According to PBEsol+SOC, B2 CoFe has a density of states within about 0.4 eV of the Fermi energy of 0.891 states/eV per atom, a highest spin magnetic moment among all atomic sites of 2.720 μ_B and a max. abs. orbital moment on a single atom of 0.066 μ_B. Experimentally, it has an ordered moment of 3 μB (B2, for Fe, ordered alloy, approximate value, polarised neutron diffraction). According to r²SCAN, the La-Pd-Cu-Ag compound La₄Pd₄CuAg (Pmma) (superlattice with 2/2 periodicity) has an average nearest-neighbor distance around Cu (CN = 2) of 2.661 Å. At the HSE level, ordered Mg₀.₅Cd₀.₅Te₀.₅Se₀.₅ (P4mm) (superlattice with 4/4 periodicity) (remark: doubtful: it includes the strain energy of another functional's geometry) shows a heat of formation of -0.8 eV atom⁻¹. According to PET-OMat-S (machine-learned potential), the Ti-Nb-Cu compound Ti₃NbCu₂ (P4/mmm) has an arithmetic mean of the Voigt and Reuss shear moduli of 22.91 GPa, an E_VRH of 64.67 GPa, a c11 of 137.9 GPa, a c12 of 133.3 GPa, a c13 of 102.6 GPa and a c33 of 147.2 GPa. At the OFR2 level, C₆MoSi₃VW (P3m1) (superlattice with 1/1 periodicity) (remark: doubtful: it includes the strain energy of another functional's geometry) shows a heat of formation of 0.1 eV atom⁻¹. According to N12, the Mo-Ir-Co compound Mo₂IrCo (I4/mmm) has a density of states within about 0.4 eV of the Fermi energy of 0.692 states/eV per atom. According to MACE-MPA-0 (machine-learned potential), TiNbCoNiCu2 (P3m1) (1 + 1 superlattice) has a compression modulus of 163 GPa. At the r²SCANh level, ordered Sc₀.₅Al₀.₂₅Ga₀.₂₅N (Pm) (superlattice with 1/1 periodicity) shows a median photon energy hν for optical transitions of 7.434 eV. At the GGA-PBEsol level, hafnium niobium silicide (HfNbSi) (Ima2) shows a density of states within about 0.4 eV of the Fermi energy of 0.555 states/eV per atom. At the SevenNet-l3i5 (machine-learned potential) level, ordered Hf₀.₅Ti₀.₅Ir (Pmmm) (superlattice with 3/3 periodicity) shows an arithmetic mean of the Voigt and Reuss shear moduli of 45.22 GPa, an E_VRH of 126.6 GPa, an isotropic Poisson ratio (VRH) of 0.400, a polycrystalline P-wave velocity of 4.197 km s⁻¹, a transverse elastic wave velocity in the polycrystal of 1.714 km s⁻¹ and a Debye characteristic temperature from elastic data of 227.0 K. According to r²SCAN, the Ta-Co-Pt-Al compound TaCoPtAl (Pmma) has a cell volume per atom of 14 Å³/atom. According to mBEEF, silver antimonide (AgSb) (Pmma) (remark: doubtful: it includes the strain energy of another functional's geometry) has a heat of formation of 0.0 eV atom⁻¹. At the rMS-RPBEl level, COTi₂ (P4/mmm) shows a cell volume per atom of 10 Å³/atom. At the SevenNet-l3i5 (machine-learned potential) level, GeNi₂SiZr (I4mm) (superlattice with 1/1 periodicity) shows a heat of formation of -0.7 eV atom⁻¹. At the HSE level, lithium gold selenide (LiAuSe) (Cmcm) shows a calculated VBM–CBM gap of 1.7 eV. At the r²SCAN level, the Li-Mg-Ir-Sn compound LiMgIr₄Sn₄ (P2₁/m) (superlattice with 2/2 periodicity) shows an average nearest-neighbor distance around Mg (CN = 12) of 2.953 Å and an average nearest-neighbor distance around Li (CN = 12) of 2.914 Å. At the r²SCAN level, BiCoGaInLa (Pmm2) (superlattice with 2/2 periodicity) shows a Debye characteristic temperature from elastic data of 209.6 K. According to r²SCAN+SOC, gadolinium lutetium oxide (GdLuO₃) (P3m1) (superlattice with 1/1 periodicity) has a calculated VBM–CBM gap of 4.3 eV. At the r²SCAN level, ordered BaZn₀.₅Hg₀.₅O₂ (P2₁/m) (superlattice with 2/2 periodicity) shows a median photon energy hν for optical transitions of 7.459 eV. According to GGA-PBEsol, MgHf2 (R-3m) has a cell volume per atom of 22 Å³/atom. At the revTPSS level, the Ta-V compound TaV₅ (P3̄m1) (remark: doubtful: it includes the strain energy of another functional's geometry) shows a heat of formation of 0.0 eV atom⁻¹. At the GGA-PBEsol level, the Mo-Fe compound MoFe₃ (Cmcm) shows a cell volume per atom of 12 Å³/atom. According to r²SCAN, the Ni-Pt-Zn compound NiPtZn₆ (P4/nmm) (superlattice with 2/2 periodicity) has a density of states within about 0.4 eV of the Fermi energy of 0.250 states/eV per atom. At the r²SCAN level, Ba2La2Cu2Se3S3 (P-1) (2 + 2 superlattice) shows a cell volume per atom of 28 Å³/atom.